## α-Al2O3 (R-3c), Co on Al's site, charge +1, spin 1/2, about C3 symmetry, nucleus: Co with 6 O at 1.86 to 1.90 Å, part of the defect and with the most spin
r²SCAN on HSE06 geometries results
remark: transition-metal guests' couplings missed their lab check; the orbital term is left out, and may be large; in a test radical the isotropic part was over 25% off the all-electron value
A_iso(⁵⁹Co): -99.5 MHz
axial part (A∥ − A_iso)/2 of the ⁵⁹Co hyperfine coupling: 108 MHz

## rutile SnO2 (P42/mnm, no. 136), Co(Sn), charge +1, spin 1, about C2v symmetry, nucleus: Co with 6 O at 1.81 to 1.99 Å, part of the defect and with the most spin
r²SCAN on HSE06 geometries results
remark: transition-metal guests' couplings missed their lab check; the ground state is unsure; the orbital term is left out, and may be large; in a test radical the isotropic part was over 25% off the all-electron value
A_iso(⁵⁹Co): -66.9 MHz
axial part (A∥ − A_iso)/2 of the ⁵⁹Co hyperfine coupling: -50.2 MHz

## monoclinic ZrO2, Co(Zr), charge +1, spin 2, about C1 symmetry, nucleus: Co with 6 O at 1.73 to 2.19 Å, part of the defect and with the most spin
hybrid DFT (HSE06) results
remark: transition-metal guests' couplings missed their lab check; a lower, rearranged state exists; the ground state is unsure; the orbital term is left out, and may be large
A_iso(⁵⁹Co): -67.8 MHz
axial part (A∥ − A_iso)/2 of the ⁵⁹Co hyperfine coupling: 30.3 MHz

## rutile GeO2 (P42/mnm, no. 136), Co(Ge), charge 0, spin 1/2, about D2h symmetry, nucleus: Co with 6 O at 1.87 Å, part of the defect and with the most spin
PBEsol on HSE06 geometries results
remark: transition-metal guests' couplings missed their lab check; the orbital term is left out, and may be large
A_iso(⁵⁹Co): -104 MHz
axial part (A∥ − A_iso)/2 of the ⁵⁹Co hyperfine coupling: -132 MHz